* hexagonal Hf$_{5}$Al$_{3}$C (space group P6$_{3}$/mcm, #193): r²SCAN average volume of hafnium atoms by Bader partitioning 16.3 Å³, average volume of aluminum atoms by Bader partitioning 22.4 Å³, average volume of carbon atoms by Bader partitioning 13.5 Å³
* monoclinic Sr$_{2}$Ag (space group C2/m, #12): r²SCAN average volume of strontium atoms by Bader partitioning 36.2 Å³, average volume of silver atoms by Bader partitioning 49.5 Å³
* monoclinic Ta$_{2}$VS$_{6}$ (space group Cm, #8): r2SCAN+rVV10 average volume of tantalum atoms by Bader partitioning 12.2 Å³, average volume of vanadium atoms by Bader partitioning 9.6 Å³, average volume of sulfur atoms by Bader partitioning 23.1 Å³
* Cs3Pb2Br9 (space group P-3m1): r2SCAN+rVV10 average volume of cesium atoms by Bader partitioning 39.9 Å³, average volume of lead atoms by Bader partitioning 20.9 Å³, average volume of bromine atoms by Bader partitioning 39.1 Å³
* orthorhombic TiPt$_{4}$Zn$_{3}$ (space group Pmma, #51): r²SCAN average volume of titanium atoms by Bader partitioning 8.9 Å³, average volume of platinum atoms by Bader partitioning 19.0 Å³, average volume of zinc atoms by Bader partitioning 10.4 Å³
* orthorhombic Ce$_{2}$YN$_{3}$ (space group Immm, #71): r²SCAN average volume of cerium atoms by Bader partitioning 17.8 Å³, average volume of yttrium atoms by Bader partitioning 13.7 Å³, average volume of nitrogen atoms by Bader partitioning 15.2 Å³
* orthorhombic Ca$_{2}$Ni$_{2}$In (space group Immm, #71): r²SCAN average volume of calcium atoms by Bader partitioning 14.6 Å³, average volume of nickel atoms by Bader partitioning 22.9 Å³, average volume of indium atoms by Bader partitioning 29.0 Å³
* KAgHfSeS2 (space group P21/m): r²SCAN average volume of potassium atoms by Bader partitioning 21.3 Å³, average volume of silver atoms by Bader partitioning 19.0 Å³, average volume of hafnium atoms by Bader partitioning 12.6 Å³, average volume of selenium atoms by Bader partitioning 33.4 Å³, average volume of sulfur atoms by Bader partitioning 29.1 Å³